{"compound": "LiPVO4", "space_group": "Cmcm", "method": "PBE+U", "formation energy from the elements [eV per atom]": -2.66}
{"compound": "FeV2O5", "space_group": "Cmcm", "method": "PBE+U", "formation energy from the elements [eV per atom]": -2.25}
{"compound": "AgMgN", "space_group": "P6₃/mmc", "method": "DFT-PBEsol", "formation energy from the elements [eV per atom]": 0.23}
{"compound": "Hf3ZrSe8", "space_group": "P-1", "method": "DFT (LDA)", "remark": "doubtful: it includes the strain energy of another functional's geometry", "formation energy from the elements [eV per atom]": -1.37}
{"compound": "Ca₆BiSiN₂", "space_group": "Fm3̄m", "method": "MACE-MPA-0 (machine-learned potential)", "formation energy from the elements [eV per atom]": -0.84}
{"compound": "Li₂AuF₅", "space_group": "Cmcm", "method": "PBE+D3(BJ)", "formation energy from the elements [eV per atom]": -1.95}
{"compound": "KScHf₂O₆", "space_group": "Amm2", "method": "MACE-MPA-0+D3(BJ) (machine-learned potential)", "formation energy from the elements [eV per atom]": -3.34}
{"compound": "wurtzite InSb", "method": "PET-OMAD-S+D3(BJ) (machine-learned potential)", "formation energy from the elements [eV per atom]": 0.01, "experimental value": "InSb (cubic, F-43m): formation enthalpy = -30.5 kJ/mol (298 K)"}
{"compound": "TmMnSi3", "space_group": "Cmmm", "method": "DFT-PBE", "formation energy from the elements [eV per atom]": -0.42}
{"compound": "ordered HgS₀.₅Se₀.₅", "space_group": "Cm", "method": "DFT-PBE", "remark": "doubtful: it includes the strain energy of another functional's geometry", "formation energy from the elements [eV per atom]": -0.20}
{"compound": "W₄CS", "space_group": "I4̄m2", "method": "PET-MAD-S 1.6 (machine-learned potential)", "formation energy from the elements [eV per atom]": 0.55}
{"compound": "Ca₃Hf₃Sn₂C₂", "space_group": "P4̄m2", "method": "SCAN", "remark": "doubtful: it includes the strain energy of another functional's geometry", "formation energy from the elements [eV per atom]": -0.40}